Simulation summary

DD-PBE0 on HSE06 geometries gives indium-site copper (Cu_In) in c-In₂O₃ (charge +1, spin 3/2, on the In site with 6 O at a mean 2.18 Å, about C1 symmetry, nucleus: In with 5 O at 2.09 to 2.18 Å, 3.49 Å from the atom with the most spin) (remark: the ground state is unsure; the isotropic part lacks core polarization) an indium-115 isotropic HFC constant of -86.0 MHz and an anisotropic ¹¹⁵In hyperfine interaction constant b (A∥ = a + 2b) of 0.93 MHz.
DFT-HSE06 predicts that an oxygen–tin defect pair (Oᵢ–Sn_Ga) in monoclinic InGaZnO₄ [No. 10] (Ga and Zn ordered in rows, charge 0, spin 1/2, about C1 symmetry, nucleus: In with 6 O at 2.14 to 2.22 Å, 4.04 Å from the atom with the most spin) (remark: this charge is never the stable one; the isotropic part lacks core polarization) has an indium-115 isotropic HFC constant of -20.1 MHz and an anisotropic ¹¹⁵In hyperfine interaction constant b (A∥ = a + 2b) of 1.50 MHz.